{"formula": "ordered Mg0.2Zn0.8O", "sg": "Cm, No. 8", "case": "(100) in-plane biaxial strain of -0.5%", "xc": "DFT (PBEsol)", "V/N [A^3/atom]": 11.8}
{"formula": "Sn2AuPd2Cu", "sg": "P-3m1, No. 164", "case": "P = 2.5 GPa", "xc": "DFT (r2SCAN)", "DOS near E_F (about ±0.2 eV) [states/eV per atom]": 0.245}
{"formula": "Ga3In3S2Se4", "sg": "Cm, No. 8", "case": "-2% axial strain in the [100] direction", "xc": "DFT-LDA", "reciprocal of the direction-averaged inverse hole effective mass [mₑ]": 0.123, "ΔE vs. the undeformed cell [meV per atom]": 1.102, "tension-positive uniaxial stress [GPa]": -0.751}
{"formula": "RuAg", "sg": "Cmmm", "case": "at 3 GPa", "xc": "AM05", "remark": "doubtful", "net magnetic moment μ [μB per atom]": 0.00}